Calculated properties

formula  system  functional  remark  result
a-SiO₂ with 4.1 OH/nm²  reaction O-H* + O-PCl2* → (O)2PCl* + HCl (later ligand exchange; following O-H* + PCl3 → O-PCl2* + HCl; the grafted P is bonded to one O of the surface), surface supercell of 1.45 nm²  transition-state theory on HSE06-D3(BJ)//r2SCAN+rVV10  r2SCAN+rVV10 missed its lab check on barriers; one patch of a glass that a learned potential made  log10 of the rate constant of crossing the barrier in s⁻¹ (100 °C) -5.6; log10 of the rate constant of crossing the barrier in s⁻¹ (200 °C) -1.9; log10 of the rate constant of crossing the barrier in s⁻¹ (300 °C) 0.6; log10 of the rate constant of crossing the barrier in s⁻¹ (400 °C) 2.3
bare m-WO₃(001) surface  ordered monolayer of C6H6O (R-OH → RO* + H*, R = phenyl, H* on a surface anion)  rev-vdW-DF2  this kind of calculation missed its lab check; at one density or more, protons moved, so the layer isn't quite the equation's product  packing density with the lowest energy per molecule (out of 1.84 and 3.69) 3.69 molecules/nm²
the reaction Al(CH3)2Cl* → Al(CH3)2* + Cl* on Rh(100)  -  rev-vdW-DF2  it probably has a faster way to split  Al-Cl distance in the transition state (breaking bond) 2.60 Å; magnitude of the transition state's imaginary frequency (rigid slab) 82 cm-1; net Bader charge on the adsorbate in the transition state 0.47 e; zero-point correction to the forward barrier -0.04 eV
orthorhombic-phase Hf₀.₅Zr₀.₅O₂ with TiN(111) top and bottom electrodes and 5.6 O atoms added per nm²  O atom (bonded to 2 Hf at 2.03 to 2.16 Å and 1 Zr at 2.05 Å; 2.9 Å from the defect's centre; 4.2 Å into the orthorhombic Hf0.5Zr0.5O2 from the electrode's outer plane that the polarization points away from) at Al on Zr's site (3.1 Å into the orthorhombic Hf0.5Zr0.5O2 from the electrode's outer plane that the polarization points away from) in a stack  r²SCAN  one small model of the interface; the oxide has a head-to-head domain wall  Bader charge of O (ground state) -1.32 e; gain of electrons on the atom with a core hole (in the bands within about 1 eV of the Fermi level) 0.00